Relaxed structures from a DFT study of Ru(cyclo[CCHCHCHCHCH])(chd) adsorbed on Al/Ru-terminated RuAl(110)

They can include metastable forms and reference structures, such as a clean host or a free molecule. Learned potentials proposed many of the starting structures, and made any amorphous part.

A slab (Al56C12H13Ru57), relaxed in rev-vdW-DF2 with the first 56 atoms held:
138
Lattice="14.6617 0 0 -4.8872 12.0953 0 0 0 25" pbc="T T F"
Al 3.665 0 6
Al 10.996 0 6
Ru 1.222 0.864 6
Ru 8.553 0.864 6
Al 6.109 1.728 6
Al 13.44 1.728 6
Ru 3.665 2.592 6
Ru 10.996 2.592 6
Al 1.222 3.456 6
Al 8.553 3.456 6
Ru -1.222 4.32 6
Ru 6.109 4.32 6
Al 3.665 5.184 6
Al 10.996 5.184 6
Ru 1.222 6.048 6
Ru 8.553 6.048 6
Al -1.222 6.912 6
Al 6.109 6.912 6
Ru 3.665 7.776 6
Ru 10.996 7.776 6
Al 1.222 8.639 6
Al 8.553 8.639 6
Ru -1.222 9.503 6
Ru 6.109 9.503 6
Al -3.665 10.367 6
Al 3.665 10.367 6
Ru 1.222 11.231 6
Ru 8.553 11.231 6
Al 0 0 8.116
Al 7.331 0 8.116
Ru 4.887 0.864 8.116
Ru 12.218 0.864 8.116
Al 2.444 1.728 8.116
Al 9.774 1.728 8.116
Ru 0 2.592 8.116
Ru 7.331 2.592 8.116
Al 4.887 3.456 8.116
Al 12.218 3.456 8.116
Ru 2.444 4.32 8.116
Ru 9.774 4.32 8.116
Al 0 5.184 8.116
Al 7.331 5.184 8.116
Ru -2.444 6.048 8.116
Ru 4.887 6.048 8.116
Al 2.444 6.912 8.116
Al 9.774 6.912 8.116
Ru 0 7.776 8.116
Ru 7.331 7.776 8.116
Al -2.444 8.639 8.116
Al 4.887 8.639 8.116
Ru 2.444 9.503 8.116
Ru 9.774 9.503 8.116
Al 0 10.367 8.116
Al 7.331 10.367 8.116
Ru -2.444 11.231 8.116
Ru 4.887 11.231 8.116
Al 11.01 0.009 10.204
Ru 1.223 0.87 10.208
Ru 8.563 0.865 10.21
Al 6.118 1.736 10.21
Al 13.435 1.727 10.205
Ru 3.671 2.585 10.21
Ru 10.993 2.594 10.208
Al 1.225 3.461 10.204
Al 8.549 3.456 10.203
Ru -1.234 4.318 10.203
Ru 6.106 4.328 10.212
Al 3.662 5.171 10.196
Al 10.988 5.184 10.202
Ru 8.545 6.046 10.205
Ru 1.22 6.051 10.222
Al -1.214 6.924 10.229
Al 6.108 6.916 10.213
Ru 3.668 7.774 10.218
Ru 10.984 7.777 10.204
Al 8.547 8.637 10.213
Ru -1.227 9.5 10.242
Ru 6.114 9.514 10.2
Al 3.661 10.365 10.2
Ru 1.242 11.242 10.207
Ru 8.556 11.221 10.197
Al -1.238 12.078 10.231
Al 1.218 8.647 10.289
Al -3.641 10.383 10.265
Al -0.007 0.024 12.265
Al 7.34 0.023 12.326
Ru 4.883 0.894 12.291
Ru 12.231 0.863 12.308
Al 2.422 1.692 12.314
Al 9.794 1.717 12.344
Ru -0.012 2.63 12.291
Ru 7.358 2.603 12.31
Al 4.922 3.431 12.339
Al 12.203 3.435 12.35
Ru 2.485 4.271 12.302
Ru 9.759 4.31 12.303
Al 0.001 5.209 12.293
Al 7.336 5.2 12.344
Ru 4.88 5.998 12.297
Ru 12.197 5.983 12.291
Al 2.445 6.888 12.266
Al 9.761 6.907 12.319
Ru 7.32 7.781 12.306
Al -2.511 8.546 12.303
Al 4.912 8.63 12.295
Ru 9.721 9.517 12.314
Al 0.065 10.432 12.256
Al 7.315 10.377 12.345
Ru 4.896 11.234 12.272
Ru 0.01 7.818 12.484
Ru 2.515 9.516 12.454
Ru -2.432 11.183 12.526
Ru -1.272 9.466 14.249
H -3.246 11.821 14.345
C 0.525 8.491 14.44
H 9.863 9.757 14.439
C 1.752 9.305 14.513
C 0.665 7.061 14.572
C 3.044 8.69 14.564
C 1.981 6.464 14.698
C 3.131 7.242 14.655
H 4.109 6.773 14.824
C -2.952 10.846 14.838
H 2.069 5.386 14.89
H -0.182 6.462 14.915
H 1.65 10.317 14.916
H 3.889 9.262 14.955
C 10.54 9.997 15.307
H 10.669 7.815 15.389
C -1.808 10.989 15.701
H -1.236 11.918 15.748
C 11.02 8.686 15.965
H 9.898 10.578 15.995
C -2.136 8.631 16.081
H -1.721 7.673 16.411
C -1.385 9.809 16.381
H 10.579 8.586 16.975
H -0.464 9.793 16.966

A slab (Al56C12H13Ru57), relaxed in rev-vdW-DF2 with the first 56 atoms held:
138
Lattice="14.6617 0 0 -4.8872 12.0953 0 0 0 25" pbc="T T F"
Al 3.665 0 6
Al 10.996 0 6
Ru 1.222 0.864 6
Ru 8.553 0.864 6
Al 6.109 1.728 6
Al 13.44 1.728 6
Ru 3.665 2.592 6
Ru 10.996 2.592 6
Al 1.222 3.456 6
Al 8.553 3.456 6
Ru -1.222 4.32 6
Ru 6.109 4.32 6
Al 3.665 5.184 6
Al 10.996 5.184 6
Ru 1.222 6.048 6
Ru 8.553 6.048 6
Al -1.222 6.912 6
Al 6.109 6.912 6
Ru 3.665 7.776 6
Ru 10.996 7.776 6
Al 1.222 8.639 6
Al 8.553 8.639 6
Ru -1.222 9.503 6
Ru 6.109 9.503 6
Al -3.665 10.367 6
Al 3.665 10.367 6
Ru 1.222 11.231 6
Ru 8.553 11.231 6
Al 0 0 8.116
Al 7.331 0 8.116
Ru 4.887 0.864 8.116
Ru 12.218 0.864 8.116
Al 2.444 1.728 8.116
Al 9.774 1.728 8.116
Ru 0 2.592 8.116
Ru 7.331 2.592 8.116
Al 4.887 3.456 8.116
Al 12.218 3.456 8.116
Ru 2.444 4.32 8.116
Ru 9.774 4.32 8.116
Al 0 5.184 8.116
Al 7.331 5.184 8.116
Ru -2.444 6.048 8.116
Ru 4.887 6.048 8.116
Al 2.444 6.912 8.116
Al 9.774 6.912 8.116
Ru 0 7.776 8.116
Ru 7.331 7.776 8.116
Al -2.444 8.639 8.116
Al 4.887 8.639 8.116
Ru 2.444 9.503 8.116
Ru 9.774 9.503 8.116
Al 0 10.367 8.116
Al 7.331 10.367 8.116
Ru -2.444 11.231 8.116
Ru 4.887 11.231 8.116
Al 3.683 0.017 10.171
Ru 1.217 0.858 10.215
Ru 8.551 0.862 10.21
Al 6.108 1.726 10.215
Al 13.429 1.734 10.192
Ru 3.669 2.598 10.205
Ru 10.984 2.591 10.204
Al 8.54 3.446 10.2
Al 1.223 3.454 10.202
Ru -1.23 4.331 10.231
Ru 6.106 4.32 10.212
Al 3.67 5.191 10.194
Ru 8.547 6.026 10.199
Ru 1.23 6.056 10.209
Al 6.109 6.91 10.217
Ru 3.664 7.786 10.214
Al 1.213 8.629 10.226
Al 8.536 8.622 10.171
Ru -1.213 9.522 10.221
Ru 6.107 9.5 10.207
Al -3.671 10.368 10.233
Al 3.678 10.373 10.192
Ru 1.236 11.227 10.211
Ru 8.558 11.231 10.219
Al 6.108 12.092 10.218
Al 11.014 5.188 10.259
Al -1.208 6.916 10.286
Ru 10.994 7.759 10.254
Al -2.421 8.664 12.213
Ru 4.862 0.827 12.299
Ru 12.244 0.894 12.303
Al 9.784 1.688 12.348
Al 2.431 1.776 12.319
Ru -0.024 2.555 12.288
Ru 7.342 2.593 12.306
Al 12.173 3.467 12.308
Ru 2.477 4.326 12.288
Ru 9.709 4.271 12.298
Al 0.044 5.14 12.257
Ru 4.867 6.023 12.302
Al 9.77 6.844 12.3
Al 2.445 6.93 12.338
Ru 7.368 7.787 12.302
Al 4.927 8.606 12.35
Ru 2.498 9.523 12.286
Al 0.048 10.325 12.331
Al 7.282 10.405 12.324
Ru 4.858 11.21 12.315
Al -4.872 12.065 12.313
Al 7.31 0.019 12.351
Al 4.905 3.417 12.352
Al 7.302 5.205 12.35
Ru 9.688 9.457 12.357
Ru -2.375 11.289 12.357
Ru 0.028 7.751 12.49
Ru -2.413 6.007 12.591
Ru -3.416 9.988 14.206
C -2.346 8.225 14.381
C -0.974 5.746 14.464
C -0.885 8.224 14.507
H -0.429 4.809 14.65
C -0.181 6.984 14.555
C 11.604 6.982 14.572
C 12.286 5.739 14.741
H 10.536 7.029 14.807
H 0.533 1.135 14.942
H -0.417 9.123 14.914
H 8.457 11.837 14.962
H 11.772 4.866 15.149
H 0.783 6.929 15.067
H 2.807 0.232 15.476
H 8.67 9.416 15.586
C 9.504 10.111 15.713
C -2.979 11.731 15.652
C 0.609 0.402 15.769
C 9.144 11.578 15.79
C 10.677 9.631 16.332
C -2.831 10.486 16.3
H -1.861 10.116 16.639
H 0.653 1.005 16.696
H 10.762 8.609 16.703
H 8.563 11.739 16.718

A slab (Al56C12H13Ru57), relaxed in rev-vdW-DF2 with the first 56 atoms held:
138
Lattice="14.6617 0 0 -4.8872 12.0953 0 0 0 25" pbc="T T F"
Al 3.665 0 6
Al 10.996 0 6
Ru 1.222 0.864 6
Ru 8.553 0.864 6
Al 6.109 1.728 6
Al 13.44 1.728 6
Ru 3.665 2.592 6
Ru 10.996 2.592 6
Al 1.222 3.456 6
Al 8.553 3.456 6
Ru -1.222 4.32 6
Ru 6.109 4.32 6
Al 3.665 5.184 6
Al 10.996 5.184 6
Ru 1.222 6.048 6
Ru 8.553 6.048 6
Al -1.222 6.912 6
Al 6.109 6.912 6
Ru 3.665 7.776 6
Ru 10.996 7.776 6
Al 1.222 8.639 6
Al 8.553 8.639 6
Ru -1.222 9.503 6
Ru 6.109 9.503 6
Al -3.665 10.367 6
Al 3.665 10.367 6
Ru 1.222 11.231 6
Ru 8.553 11.231 6
Al 0 0 8.116
Al 7.331 0 8.116
Ru 4.887 0.864 8.116
Ru 12.218 0.864 8.116
Al 2.444 1.728 8.116
Al 9.774 1.728 8.116
Ru 0 2.592 8.116
Ru 7.331 2.592 8.116
Al 4.887 3.456 8.116
Al 12.218 3.456 8.116
Ru 2.444 4.32 8.116
Ru 9.774 4.32 8.116
Al 0 5.184 8.116
Al 7.331 5.184 8.116
Ru -2.444 6.048 8.116
Ru 4.887 6.048 8.116
Al 2.444 6.912 8.116
Al 9.774 6.912 8.116
Ru 0 7.776 8.116
Ru 7.331 7.776 8.116
Al -2.444 8.639 8.116
Al 4.887 8.639 8.116
Ru 2.444 9.503 8.116
Ru 9.774 9.503 8.116
Al 0 10.367 8.116
Al 7.331 10.367 8.116
Ru -2.444 11.231 8.116
Ru 4.887 11.231 8.116
Al 3.671 0.006 10.2
Ru 1.231 0.868 10.21
Ru 8.545 0.859 10.208
Al 6.112 1.728 10.222
Al 13.438 1.715 10.225
Ru 3.673 2.593 10.207
Ru 11.006 2.594 10.213
Al 1.232 3.458 10.205
Al 8.552 3.466 10.204
Ru -1.207 4.328 10.2
Ru 6.11 4.314 10.215
Al 3.668 5.179 10.197
Al 10.991 5.182 10.208
Ru 1.226 6.047 10.208
Ru 8.544 6.051 10.207
Al -1.216 6.917 10.202
Al 6.103 6.907 10.213
Ru 3.656 7.77 10.212
Ru 11.003 7.777 10.21
Al 1.208 8.63 10.206
Al 8.571 8.656 10.24
Ru -1.226 9.514 10.205
Ru 6.096 9.496 10.222
Al -3.685 10.363 10.242
Al 3.668 10.362 10.198
Ru 1.212 11.219 10.199
Ru 8.556 11.229 10.253
Al 6.115 12.085 10.281
Al 9.776 1.747 12.207
Al 7.297 0.006 12.286
Al 0.059 0.071 12.329
Ru 4.88 0.845 12.305
Al 2.451 1.751 12.326
Ru 0.023 2.646 12.292
Ru 7.349 2.633 12.323
Al 4.897 3.427 12.342
Al 12.229 3.442 12.28
Ru 2.471 4.34 12.306
Ru 9.737 4.357 12.313
Al 0.027 5.196 12.348
Al 7.296 5.197 12.337
Ru -2.414 6.022 12.288
Ru 4.849 6.032 12.303
Al 2.412 6.933 12.344
Al 9.803 6.917 12.278
Ru 7.33 7.737 12.303
Ru -0.031 7.774 12.312
Al 4.875 8.62 12.33
Al -2.463 8.651 12.295
Ru 2.433 9.502 12.274
Al 7.266 10.321 12.309
Ru -2.383 11.248 12.288
Al 0.014 10.349 12.355
Ru 4.816 11.23 12.447
Ru 12.207 0.835 12.468
Ru 9.74 9.538 12.475
H 10.325 8.838 14.13
Ru 8.556 11.332 14.325
C 11.637 0.247 14.405
C 9.11 0.103 14.484
C 9.045 1.558 14.5
C 11.528 1.689 14.5
C 5.505 11.557 14.493
C 10.216 2.316 14.555
H 8.073 2.055 14.663
H 10.142 3.402 14.73
H 8.032 7.927 14.763
C 9.56 9.446 14.767
H 12.363 2.276 14.889
H 3.363 11.666 14.9
H 5.564 10.567 14.951
H -3.435 10.831 15.282
C 8.61 8.518 15.505
C 10.197 10.525 15.475
H 9.196 7.784 16.09
H 6.617 9.201 16.067
C 7.656 9.318 16.413
C 9.338 11.248 16.364
C 8.008 10.787 16.466
H 14.55 0.096 16.808
H 7.294 11.427 16.991
H 7.669 8.916 17.444

A slab (Al56C12H13Ru57), relaxed in rev-vdW-DF2 with the first 56 atoms held:
138
Lattice="14.6617 0 0 -4.8872 12.0953 0 0 0 25" pbc="T T F"
Al 3.665 0 6
Al 10.996 0 6
Ru 1.222 0.864 6
Ru 8.553 0.864 6
Al 6.109 1.728 6
Al 13.44 1.728 6
Ru 3.665 2.592 6
Ru 10.996 2.592 6
Al 1.222 3.456 6
Al 8.553 3.456 6
Ru -1.222 4.32 6
Ru 6.109 4.32 6
Al 3.665 5.184 6
Al 10.996 5.184 6
Ru 1.222 6.048 6
Ru 8.553 6.048 6
Al -1.222 6.912 6
Al 6.109 6.912 6
Ru 3.665 7.776 6
Ru 10.996 7.776 6
Al 1.222 8.639 6
Al 8.553 8.639 6
Ru -1.222 9.503 6
Ru 6.109 9.503 6
Al -3.665 10.367 6
Al 3.665 10.367 6
Ru 1.222 11.231 6
Ru 8.553 11.231 6
Al 0 0 8.116
Al 7.331 0 8.116
Ru 4.887 0.864 8.116
Ru 12.218 0.864 8.116
Al 2.444 1.728 8.116
Al 9.774 1.728 8.116
Ru 0 2.592 8.116
Ru 7.331 2.592 8.116
Al 4.887 3.456 8.116
Al 12.218 3.456 8.116
Ru 2.444 4.32 8.116
Ru 9.774 4.32 8.116
Al 0 5.184 8.116
Al 7.331 5.184 8.116
Ru -2.444 6.048 8.116
Ru 4.887 6.048 8.116
Al 2.444 6.912 8.116
Al 9.774 6.912 8.116
Ru 0 7.776 8.116
Ru 7.331 7.776 8.116
Al -2.444 8.639 8.116
Al 4.887 8.639 8.116
Ru 2.444 9.503 8.116
Ru 9.774 9.503 8.116
Al 0 10.367 8.116
Al 7.331 10.367 8.116
Ru -2.444 11.231 8.116
Ru 4.887 11.231 8.116
Al 3.673 0.006 10.2
Ru 1.233 0.869 10.207
Ru 8.547 0.86 10.211
Al 6.111 1.726 10.218
Al 13.438 1.716 10.225
Ru 3.673 2.595 10.206
Ru 11.005 2.591 10.217
Al 1.232 3.459 10.205
Al 8.554 3.466 10.201
Ru -1.208 4.327 10.201
Ru 6.11 4.313 10.214
Al 3.668 5.181 10.198
Al 10.991 5.181 10.207
Ru 1.225 6.046 10.208
Ru 8.543 6.051 10.206
Al -1.216 6.916 10.203
Al 6.101 6.906 10.211
Ru 3.656 7.772 10.212
Ru 11.002 7.775 10.21
Al 1.208 8.63 10.207
Al 8.572 8.657 10.238
Ru -1.226 9.514 10.204
Ru 6.097 9.495 10.22
Al -3.685 10.361 10.243
Al 3.671 10.364 10.2
Ru 1.215 11.219 10.2
Ru 8.557 11.23 10.25
Al 6.115 12.085 10.283
Al 9.776 1.746 12.227
Al 7.301 0.006 12.29
Al 0.066 0.074 12.319
Ru 4.884 0.848 12.306
Al 2.453 1.75 12.325
Ru 0.024 2.648 12.292
Ru 7.344 2.635 12.313
Al 4.893 3.431 12.343
Al 12.226 3.44 12.284
Ru 2.468 4.34 12.305
Ru 9.734 4.358 12.309
Al 0.023 5.198 12.348
Al 7.294 5.198 12.337
Ru -2.419 6.02 12.288
Ru 4.849 6.034 12.305
Al 2.413 6.933 12.344
Al 9.798 6.919 12.283
Ru 7.328 7.737 12.298
Ru -0.03 7.775 12.312
Al -2.461 8.649 12.292
Al 4.876 8.621 12.329
Ru 2.434 9.503 12.275
Al 7.274 10.321 12.304
Ru -2.38 11.246 12.287
Al 0.016 10.35 12.355
Ru 12.213 0.832 12.468
Ru 9.741 9.534 12.476
Ru 4.823 11.226 12.452
H 10.339 8.837 14.14
Ru 8.601 11.34 14.317
C 11.669 0.224 14.408
C 9.146 0.055 14.515
C 11.549 1.663 14.517
C 5.546 11.52 14.498
C 9.071 1.508 14.556
C 10.233 2.276 14.599
H 8.096 1.993 14.72
H 10.152 3.358 14.78
C 9.612 9.471 14.79
H 12.385 2.253 14.899
H 8.077 7.966 14.888
H 5.622 10.524 14.939
H 3.407 11.603 14.926
H -3.357 10.857 15.204
C 10.28 10.566 15.442
C 8.678 8.577 15.589
H 9.279 7.866 16.186
H 6.709 9.306 16.188
C 9.457 11.329 16.33
C 7.76 9.42 16.498
C 8.128 10.886 16.496
H 0.031 0.19 16.727
H 7.439 11.549 17.025
H 7.799 9.05 17.541
